DFT results

MACE-MPA-0 (machine-learned potential) predicts that CdMg4S5 (R3m) has an average volume per atom of 23.8 Å³/atom.
DFT (LDA) gives BiSb2ScTe6 (Pm) an average volume per atom of 30.8 Å³/atom.